Computed values

compound & space group & theory & result \\
\hline
ZnMgO$_2$ & P4/mmm & rigid-ion Morse (force field) & highest zone-center phonon frequency of the computed cell 661.5 cm⁻¹; ΔE$_{mix}$ vs. Fm-3m ZnO and Fm-3m MgO 3.407 meV atom⁻¹ \\
Ti2NbVO8 & C222 & MACE-MPA-0 (machine-learned potential) & highest zone-center phonon frequency of the computed cell 769.3 cm⁻¹; ΔE$_{mix}$ vs. P21 TiVO$_4$ and P21 TiNbO$_4$ -66.87 meV atom⁻¹ \\
zinc-blende silver monochloride & - & r²SCAN & highest zone-center phonon frequency of the computed cell 199.9 cm⁻¹ \\
Sn$_2$Mg$_3$SiN$_6$ & P31m & PBE & highest zone-center phonon frequency of the computed cell 935.2 cm⁻¹; ΔE$_{mix}$ vs. P3m1 MgSnN$_2$ and P3m1 MgSiN$_2$ -33.25 meV atom⁻¹ \\
Zr$_2$HfGeSi$_2$N$_8$ & Pm & PET-OMat-S+D3(BJ) (machine-learned potential) & highest zone-center phonon frequency of the computed cell 986.1 cm⁻¹ \\
TiSi$_2$O$_6$ & C2 & r²SCAN & highest zone-center phonon frequency of the computed cell 1109 cm⁻¹; ΔE$_{mix}$ vs. P3121 SiO$_2$ and P3121 TiO$_2$ 6.663 meV atom⁻¹ \\
SnZr$_2$GeSi$_2$N$_8$ & Pm & PET-OMat-S (machine-learned potential) & highest zone-center phonon frequency of the computed cell 956.9 cm⁻¹ \\
HgTe & F-43m & r²SCAN & highest zone-center phonon frequency of the computed cell 127.5 cm⁻¹ \\